We ran ωB97M-V/C-PCM//B3LYP-D4 with no outer waters on ligand substitution in aqueous medium according to [Cu(H2O)4]⁺ + C2H3N4⁻ → [Cu(C2H4N4)(OH)] + 3 H2O (ligand, in any protonation state: 3-amino-1,2,4-triazole) (remark: the same calculation in ωB97M-V/SMD missed its lab check) and found that its log10 of the binding constant at 25 °C is 14.7.
We ran PBEsol on the band of the torsion of NH2 bonded to Al (mixed with the wag of NH2 bonded to Al; the lower in wavenumber of 2 such; one mode per cell) on AlN(0001) with NH3 on one quarter of the topmost Al atoms and NH2 on all the others (1.0 nm² supercell) (remark: not checked against measurements; the slab has an unscreened polarization field) and found that its infrared intensity (per cell, field normal to the surface) is 4.4 km/mol.
We ran r2SCAN+rVV10 on a free-standing Hf0.5Zr0.5O2 slab (parent phase: tetragonal P42/nmc, orientation: (100), cation layers: 8) (orientation given for a 3.6 Å × 3.6 Å × 5.2 Å cell, alternating hafnium and zirconium planes, biaxial strain ε = +1.5%, bare surfaces) (remark: not checked against measurements; the film left that phase as it relaxed, and what it became depends on the search; the k-mesh can miss a band edge) and found that its ionisation energy (mean of both faces) is 6.08 eV, its electron affinity (mean of both faces) is 1.93 eV and its calculated band gap (counting any surface states) is 4.15 eV.
When the reaction of adsorbed H2O with adsorbed I to form adsorbed HI and adsorbed OH on the Si-terminated (10-12) facet of NbSi2 is calculated with RPBE//rev-vdW-DF2, the activation barrier from the separately adsorbed reactants is 0.91 eV.
When an In atom (bonded to 6 O at 2.10 to 2.27 Å) in indium gallium oxide (amorphous, 1 In per 1 Ga) (quenched structure 1, no defects) is calculated with HSE06 on r2SCAN geometries (remark: such values missed their lab check, which had only other elements; a learned potential made the glass), the quadrupole coupling C_Q of ¹¹⁵In is 193 MHz.
We ran rev-vdW-DF2 on an α-In2Se3 bilayer whose upper layer (4-fold side down) shifts laterally from BcCaB to CaAbC over an AcBbA lower layer (4-fold side up) (biaxially strained by +2%, stacking written from the bottom layer up, anion sites capitalized) (remark: not checked against measurements; a layer's own planes slip at some shifts, so it may keep its form only by symmetry; sensitive to the choice of valence shells) and found that its energy of a shear domain wall (Frenkel-Kontorova model) is 0.639 eV/nm, its energy of a tensile domain wall (Frenkel-Kontorova model) is 1.147 eV/nm and its width of a tensile domain wall (Frenkel-Kontorova model) is 5.68 nm.
When a single Ir adatom at an A-type step on Ir(111) with Mg in every other edge site is calculated with RPBE (remark: the same calculation in r2SCAN+rVV10 missed its lab check on barriers; the adatom is metastable, as it's lower once it enters or rearranges the surface; the added element's arrangement is assumed), the hopping barrier on the upper terrace is 0.532 eV, the hopping barrier along the step's foot is 1.314 eV, the barrier for descending the step by a hop, from its upper edge is 0.954 eV, the Ehrlich-Schwoebel barrier by a hop (descent saddle less terrace saddle) is 0.124 eV, the barrier for descending the step by exchange, from its upper edge is 0.247 eV and the Ehrlich-Schwoebel barrier by exchange (descent saddle less terrace saddle) is -0.583 eV.
When MoO2Cl2 adsorbed on a full inhibitor layer of bis(dimethylamino)dimethylsilane (bound by SiMe2(NMe2)2 + H* → SiC4H12N* + C2H7N; 2.3 per nm²), less one molecule per cell, on hydroxylated monoclinic ZrO2(-111), with 4.5 bridging OH per nm² (1.33 nm² cell, gas at 10 Pa) is calculated with transition-state theory on HSE06-D3(BJ)//r2SCAN+rVV10 (remark: not checked against measurements; with estimated vibrations), the log10 of the equilibrium fractional coverage by the intact molecule, ignoring reactions (400 °C) is 0.0.
When the etch step (*Ge)(*Si)Si(OH)2 + H2O(g) → (*Si)Si(OH)3 + *GeH (H2O breaking the Si-Ge back bond; once the site has reacted with 1 H2O) on Si0.5Ge0.5(100)-(2×1), with one H on each dimer atom (at the Si that starts bonded to O at 1.64, O at 1.65, Si at 2.36 and Ge at 2.40 Å, whose 2.40 Å bond breaks, 1.22 nm² cell) is calculated with RPBE//r2SCAN+rVV10 (remark: not checked against measurements; one random arrangement of the alloy), the adsorption energy before reaction (negative if bound) is -0.20 eV and the reaction energy (from the separated reactants to the product) is -0.06 eV.
We ran ωB97M-V//ωB97X-D3(BJ) on the gas-phase dissociative electron attachment e⁻ + Ir(NMe2) → Ir + NMe2⁻ (remark: not checked against measurements) and found that its thermochemical threshold energy at 0 K is 2.27 eV.
We ran ωB97M-V//r2SCAN+rVV10 on clean beta-phase Ga2O3(010) substrate after SiH4 adsorption (molecularly adsorbed at 0.73 per nm²) (remark: not checked against measurements; partly dissociated, with a bond stretched by over 18%; the surface is metastable, as it has a lower form; at best metastable, as a reacted form is lower in r2SCAN+rVV10) and found that its adsorption energy (negative if bound) is -1.42 eV.
We ran PBEsol on r2SCAN geometries on nickel on a titanium site at a coherent twin boundary on (111) passing through the cation plane in titanium nitride (TiN) [Fm-3m, no. 225] (remark: not checked against measurements; the reference site may not be converged; a lower structure may be missing) and found that its segregation energy (on the site nearest the fault plane, negative if bound) is 0.163 eV.